First-principles data

## Mg14InSn [P4/mmm]
r2SCAN meta-GGA results
Drude plasma frequency: 6.65 eV
Fermi velocity v_F (rms): 10.0 ×10⁵ m/s
λ × ρ_0: 11.6 ×10⁻¹⁶ Ω m²
lowest Drude plasma frequency: 6.61 eV
maximum plasma energy ħω_p: 6.71 eV
ρλ product along the best axis: 11.5 ×10⁻¹⁶ Ω m²

## Al7 Au3 Dy1 [R-3c, No. 167]
r2SCAN meta-GGA results
Drude plasma frequency: 3.56 eV
Fermi velocity v_F (rms): 6.98 ×10⁵ m/s
λ × ρ_0: 28.6 ×10⁻¹⁶ Ω m²
lowest Drude plasma frequency: 2.13 eV
maximum plasma energy ħω_p: 4.08 eV
ρλ product along the best axis: 22.3 ×10⁻¹⁶ Ω m²

## Cu1 Mg1 Pt1 Zr1 [F-43m, No. 216]
r2SCAN meta-GGA results
Drude plasma frequency: 4.81 eV
Fermi velocity v_F (rms): 4.91 ×10⁵ m/s
λ × ρ_0: 10.7 ×10⁻¹⁶ Ω m²

## Co2 Zn1 Zr2 [P4/mbm, No. 127]
r2SCAN meta-GGA results
Drude plasma frequency: 2.57 eV
Fermi velocity v_F (rms): 2.68 ×10⁵ m/s
λ × ρ_0: 21.3 ×10⁻¹⁶ Ω m²
lowest Drude plasma frequency: 2.32 eV
maximum plasma energy ħω_p: 2.99 eV
ρλ product along the best axis: 16.6 ×10⁻¹⁶ Ω m²

## ZrPdCu4 [F-43m]
r2SCAN meta-GGA results
Drude plasma frequency: 2.89 eV
Fermi velocity v_F (rms): 4.08 ×10⁵ m/s
λ × ρ_0: 26.0 ×10⁻¹⁶ Ω m²

## Ga2 Ni1 Pt9 [P4/mmm, No. 123]
r2SCAN meta-GGA results
Drude plasma frequency: 3.82 eV
Fermi velocity v_F (rms): 3.16 ×10⁵ m/s
λ × ρ_0: 11.6 ×10⁻¹⁶ Ω m²
lowest Drude plasma frequency: 3.09 eV
maximum plasma energy ħω_p: 4.13 eV
ρλ product along the best axis: 9.91 ×10⁻¹⁶ Ω m²

## Fe1 Ga4 Ir1 Sc2 [Amm2, No. 38]
r2SCAN meta-GGA results
Drude plasma frequency: 2.98 eV
Fermi velocity v_F (rms): 3.26 ×10⁵ m/s
λ × ρ_0: 19.8 ×10⁻¹⁶ Ω m²
lowest Drude plasma frequency: 1.73 eV
maximum plasma energy ħω_p: 3.67 eV
ρλ product along the best axis: 13.1 ×10⁻¹⁶ Ω m²

## Ga12 Gd4 Pd1 [Im-3m, No. 229]
r2SCAN meta-GGA results
Drude plasma frequency: 3.44 eV
Fermi velocity v_F (rms): 6.19 ×10⁵ m/s
λ × ρ_0: 27.7 ×10⁻¹⁶ Ω m²

## Ba3 Mg1 Zn7 [Cmcm, No. 63]
r2SCAN meta-GGA results
Drude plasma frequency: 2.79 eV
Fermi velocity v_F (rms): 3.14 ×10⁵ m/s
λ × ρ_0: 23.4 ×10⁻¹⁶ Ω m²
lowest Drude plasma frequency: 2.01 eV
maximum plasma energy ħω_p: 3.83 eV
ρλ product along the best axis: 13.6 ×10⁻¹⁶ Ω m²

## B1 V2 [I4/mcm, No. 140]
r2SCAN meta-GGA results
Drude plasma frequency: 4.08 eV
Fermi velocity v_F (rms): 3.36 ×10⁵ m/s
λ × ρ_0: 10.3 ×10⁻¹⁶ Ω m²
lowest Drude plasma frequency: 3.40 eV
maximum plasma energy ħω_p: 5.17 eV
ρλ product along the best axis: 6.56 ×10⁻¹⁶ Ω m²

## Ga1 Ni1 Pd1 [Cm, No. 8]
r2SCAN meta-GGA results
Drude plasma frequency: 4.97 eV
Fermi velocity v_F (rms): 5.81 ×10⁵ m/s
λ × ρ_0: 12.0 ×10⁻¹⁶ Ω m²
lowest Drude plasma frequency: 3.34 eV
maximum plasma energy ħω_p: 6.35 eV
ρλ product along the best axis: 7.59 ×10⁻¹⁶ Ω m²

## Ga1 In1 Mg1 Sc1 [Pmmm, No. 47]
r2SCAN meta-GGA results
Drude plasma frequency: 5.19 eV
Fermi velocity v_F (rms): 8.25 ×10⁵ m/s
λ × ρ_0: 15.7 ×10⁻¹⁶ Ω m²
lowest Drude plasma frequency: 5.12 eV
maximum plasma energy ħω_p: 5.24 eV
ρλ product along the best axis: 15.2 ×10⁻¹⁶ Ω m²

## distrontium silicide [P6_3/mmc, No. 194]
r2SCAN meta-GGA results
Drude plasma frequency: 0.79 eV
Fermi velocity v_F (rms): 4.13 ×10⁵ m/s
λ × ρ_0: 344 ×10⁻¹⁶ Ω m²
lowest Drude plasma frequency: 0.74 eV
maximum plasma energy ħω_p: 0.90 eV
ρλ product along the best axis: 289 ×10⁻¹⁶ Ω m²

## Au1 Y2 Zn2 [C2/m, No. 12]
r2SCAN meta-GGA results
Drude plasma frequency: 3.32 eV
Fermi velocity v_F (rms): 3.38 ×10⁵ m/s
λ × ρ_0: 16.2 ×10⁻¹⁶ Ω m²
lowest Drude plasma frequency: 2.51 eV
maximum plasma energy ħω_p: 4.00 eV
ρλ product along the best axis: 12.0 ×10⁻¹⁶ Ω m²

## La3CoGa3Si2 [P-62m]
r2SCAN meta-GGA results
Drude plasma frequency: 2.14 eV
Fermi velocity v_F (rms): 3.71 ×10⁵ m/s
λ × ρ_0: 41.8 ×10⁻¹⁶ Ω m²
lowest Drude plasma frequency: 1.98 eV
maximum plasma energy ħω_p: 2.43 eV
ρλ product along the best axis: 31.7 ×10⁻¹⁶ Ω m²

## As1 P2 Ru3 Sc3 [P-62m, No. 189]
r2SCAN meta-GGA results
Drude plasma frequency: 4.03 eV
Fermi velocity v_F (rms): 5.41 ×10⁵ m/s
λ × ρ_0: 17.1 ×10⁻¹⁶ Ω m²
lowest Drude plasma frequency: 1.69 eV
maximum plasma energy ħω_p: 6.56 eV
ρλ product along the best axis: 6.72 ×10⁻¹⁶ Ω m²

## Cu1 Er1 Ge1 [P6_3mc, No. 186]
r2SCAN meta-GGA results
Drude plasma frequency: 2.02 eV
Fermi velocity v_F (rms): 4.89 ×10⁵ m/s
λ × ρ_0: 64.7 ×10⁻¹⁶ Ω m²
lowest Drude plasma frequency: 1.30 eV
maximum plasma energy ħω_p: 2.29 eV
ρλ product along the best axis: 51.5 ×10⁻¹⁶ Ω m²

## Pd1 Pt1 Y2 [P4/mmm, No. 123]
r2SCAN meta-GGA results
Drude plasma frequency: 6.37 eV
Fermi velocity v_F (rms): 7.78 ×10⁵ m/s
λ × ρ_0: 9.50 ×10⁻¹⁶ Ω m²
lowest Drude plasma frequency: 6.32 eV
maximum plasma energy ħω_p: 6.48 eV
ρλ product along the best axis: 9.26 ×10⁻¹⁶ Ω m²

## Y6PtTe3Se2 [C2/m]
r²SCAN+rVV10 results
Drude plasma frequency: 2.26 eV
Fermi velocity v_F (rms): 3.44 ×10⁵ m/s
λ × ρ_0: 35.9 ×10⁻¹⁶ Ω m²
lowest Drude plasma frequency: 1.89 eV
maximum plasma energy ħω_p: 2.63 eV
ρλ product along the best axis: 28.2 ×10⁻¹⁶ Ω m²

## Ir2 Rh1 Sc3 Sn3 [P-62m, No. 189]
r2SCAN meta-GGA results
Drude plasma frequency: 3.56 eV
Fermi velocity v_F (rms): 4.58 ×10⁵ m/s
λ × ρ_0: 18.5 ×10⁻¹⁶ Ω m²
lowest Drude plasma frequency: 2.90 eV
maximum plasma energy ħω_p: 4.61 eV
ρλ product along the best axis: 11.7 ×10⁻¹⁶ Ω m²

## Cr2AsP [Pmmn]
r2SCAN meta-GGA results
Drude plasma frequency: 2.16 eV
Fermi velocity v_F (rms): 2.66 ×10⁵ m/s
λ × ρ_0: 34.1 ×10⁻¹⁶ Ω m²
lowest Drude plasma frequency: 1.84 eV
maximum plasma energy ħω_p: 2.62 eV
ρλ product along the best axis: 23.2 ×10⁻¹⁶ Ω m²

## InAsTe3 [P21/m]
r²SCAN+rVV10 results
Drude plasma frequency: 0.47 eV
Fermi velocity v_F (rms): 3.00 ×10⁵ m/s
λ × ρ_0: 782 ×10⁻¹⁶ Ω m²
lowest Drude plasma frequency: 0.34 eV
maximum plasma energy ħω_p: 0.57 eV
ρλ product along the best axis: 616 ×10⁻¹⁶ Ω m²

## Ca4 Mg1 Pt1 [F-43m, No. 216]
r2SCAN meta-GGA results
Drude plasma frequency: 2.42 eV
Fermi velocity v_F (rms): 3.18 ×10⁵ m/s
λ × ρ_0: 28.7 ×10⁻¹⁶ Ω m²

## Ir2 Y5 [C2/c, No. 15]
r2SCAN meta-GGA results
Drude plasma frequency: 1.81 eV
Fermi velocity v_F (rms): 1.93 ×10⁵ m/s
λ × ρ_0: 31.7 ×10⁻¹⁶ Ω m²
lowest Drude plasma frequency: 1.54 eV
maximum plasma energy ħω_p: 2.12 eV
ρλ product along the best axis: 24.4 ×10⁻¹⁶ Ω m²

## K1 Pb2 Pt2 [C2/m, No. 12]
r2SCAN meta-GGA results
Drude plasma frequency: 3.75 eV
Fermi velocity v_F (rms): 5.20 ×10⁵ m/s
λ × ρ_0: 20.5 ×10⁻¹⁶ Ω m²
lowest Drude plasma frequency: 2.99 eV
maximum plasma energy ħω_p: 4.68 eV
ρλ product along the best axis: 13.7 ×10⁻¹⁶ Ω m²

## AcNi3Cu2 [P6/mmm]
r2SCAN meta-GGA results
Drude plasma frequency: 3.54 eV
Fermi velocity v_F (rms): 3.60 ×10⁵ m/s
λ × ρ_0: 15.0 ×10⁻¹⁶ Ω m²
lowest Drude plasma frequency: 3.19 eV
maximum plasma energy ħω_p: 4.14 eV
ρλ product along the best axis: 12.2 ×10⁻¹⁶ Ω m²

## Mg3 Pt4 Y2 [P2_1/c, No. 14]
r2SCAN meta-GGA results
Drude plasma frequency: 3.29 eV
Fermi velocity v_F (rms): 4.66 ×10⁵ m/s
λ × ρ_0: 22.5 ×10⁻¹⁶ Ω m²
lowest Drude plasma frequency: 3.07 eV
maximum plasma energy ħω_p: 3.49 eV
ρλ product along the best axis: 20.5 ×10⁻¹⁶ Ω m²

## In5 Ni2 Zr4 [P2/m, No. 10]
r2SCAN meta-GGA results
Drude plasma frequency: 2.83 eV
Fermi velocity v_F (rms): 3.82 ×10⁵ m/s
λ × ρ_0: 25.2 ×10⁻¹⁶ Ω m²
lowest Drude plasma frequency: 2.16 eV
maximum plasma energy ħω_p: 3.80 eV
ρλ product along the best axis: 15.3 ×10⁻¹⁶ Ω m²

## ZrZn2In [P4/mmm]
r2SCAN meta-GGA results
Drude plasma frequency: 4.79 eV
Fermi velocity v_F (rms): 6.96 ×10⁵ m/s
λ × ρ_0: 16.5 ×10⁻¹⁶ Ω m²
lowest Drude plasma frequency: 4.65 eV
maximum plasma energy ħω_p: 5.04 eV
ρλ product along the best axis: 13.9 ×10⁻¹⁶ Ω m²

## Sr3MgGa2 [P4/mmm]
r2SCAN meta-GGA results
Drude plasma frequency: 4.30 eV
Fermi velocity v_F (rms): 5.97 ×10⁵ m/s
λ × ρ_0: 16.7 ×10⁻¹⁶ Ω m²
lowest Drude plasma frequency: 3.70 eV
maximum plasma energy ħω_p: 4.58 eV
ρλ product along the best axis: 15.4 ×10⁻¹⁶ Ω m²

## Ni4 Sn1 Zn1 [C2/m, No. 12]
r2SCAN meta-GGA results
Drude plasma frequency: 5.12 eV
Fermi velocity v_F (rms): 4.48 ×10⁵ m/s
λ × ρ_0: 8.98 ×10⁻¹⁶ Ω m²
lowest Drude plasma frequency: 4.54 eV
maximum plasma energy ħω_p: 5.71 eV
ρλ product along the best axis: 7.39 ×10⁻¹⁶ Ω m²

## La3 Ni1 Rh1 [C2/m, No. 12]
r2SCAN meta-GGA results
Drude plasma frequency: 2.74 eV
Fermi velocity v_F (rms): 3.11 ×10⁵ m/s
λ × ρ_0: 21.6 ×10⁻¹⁶ Ω m²
lowest Drude plasma frequency: 2.45 eV
maximum plasma energy ħω_p: 2.88 eV
ρλ product along the best axis: 19.8 ×10⁻¹⁶ Ω m²